DFT results

compound, space group, functional, remark, mixing energy relative to Cu₂MoTe₄ and Ag₂MoTe₄ in the P4̄2m structure [meV/atom]
CuAgMoTe₄, "P222, #16", LDA, doubtful: it includes the strain energy of another functional's geometry, 0.356